Computed values

DFT (PBEsol) gives Li₄N₁₇Ti₈V₄Zn in I4/m a calculated electronic band gap of 0.00 eV.
r2SCAN meta-GGA predicts that Pt₄Sb₄Zr₃ in Pc has a density of 10.04 g cm⁻³, a signed distance to the hull of all other phases (positive above) of 6 meV/atom and a cohesive energy of the solid of 5.54 eV/atom.
r²SCAN+rVV10 gives As₆MoSn₃ in Cmmm a formation enthalpy of -0.09 eV/atom.
r2SCAN meta-GGA gives Ti2SiN4 in Imma an average volume per atom of 10.0 A^3/atom.
r²SCAN+rVV10 predicts that Mg₃O₅Zr in C2/m has a magnetization M of 0.00 Bohr magnetons per atom.
r2SCAN meta-GGA predicts that GaHf₃Mn₂N in Fd3̄m has a rigidity modulus of 101 GPa and an E of 244 GPa.
r²SCAN+rVV10 gives Cu₃FS in P1̄ a formation enthalpy of -0.56 eV/atom.
r2SCAN meta-GGA predicts that CoHf₂P₄Sr in C2/m has a largest atom-resolved magnetic moment of 1.23 μB, a saturation magnetization of 0.00 T, an absolute spin polarisation at the Fermi level of 0.00 % and a ferromagnetic stabilization energy relative to the lowest competing magnetic order of -34 meV per magnetic atom.
DFT (PBEsol) gives Ni₂Pd₁₁Sn₃ in P4/mmm a density of 11.44 g cm⁻³, a signed distance to the hull of all other phases (positive above) of 43 meV/atom and a total density of states (TDOS) at E_F of 0.84 per eV per atom.
r2SCAN meta-GGA predicts that a Bi₂SeY₂Zr(112̄2) slab in P6₃/mmc has a surface energy per unit area of 0.88 J/m^2.
r²SCAN+rVV10 predicts that AgGeSiTe₄ in C2 (spin polarization neglected) has an average volume per atom of 30.1 A^3/atom.
r2SCAN meta-GGA gives AlO₂Pt₃ in P3̄m1 an average volume per atom of 12.0 A^3/atom.
r²SCAN+U predicts that quadruple perovskite CaCu₃Fe₄O₁₂ in Im3̄ has an average volume per atom of 9.9 A^3/atom.
r2SCAN meta-GGA predicts that Sb₄Sr₅V in P1 has a formation enthalpy of -1.08 eV/atom.
r²SCAN+rVV10 predicts that an O₅V₂(001) slab in C2/m has a valence band maximum below the vacuum level of 9.53 eV.
r²SCAN+U gives LiCu3MnTeO6 in C2 a calculated electronic band gap of 1.02 eV.
r2SCAN meta-GGA gives Al₂Mn₅Si₃ in I4/mmm a formation enthalpy of -0.27 eV/atom.
r2SCAN meta-GGA gives Ga₅Si in P2/m a magnetization M of 0.00 Bohr magnetons per atom.
r²SCAN+rVV10 gives Mg₂Sc₂Se₅ in C2/m an average volume per atom of 22.4 A^3/atom.
r2SCAN meta-GGA gives a cubic perovskite FeO₃Sr(210) slab in Pm3̄m a work function Φ of 4.15 eV.
G0W0 with the Bethe-Salpeter equation (from r²SCAN) predicts that I₃La₂N in P1̄ has a calculated optical band gap (G0W0-BSE) of 3.97 eV, an energy of the lowest-lying direct excitonic state at the G₀W₀+BSE level of 3.99 eV and a calculated electron–hole binding energy counted in the optical gap E_opt of 0.49 eV.
r²SCAN+rVV10 predicts that Rh₂SbTe₆ in R3̄ (spin polarization neglected) has a calculated electronic band gap of 0.00 eV.
r²SCAN+rVV10 gives Ta2NO7 in P-1 a density of 6.60 g cm⁻³, a signed distance to the hull of all other phases (positive above) of 42 meV/atom and a cohesive energy of the solid of 6.36 eV/atom.
r2SCAN meta-GGA predicts that AlLaO₆Y₂ in Cmc2₁ has a rigidity modulus of 59 GPa and an E of 155 GPa.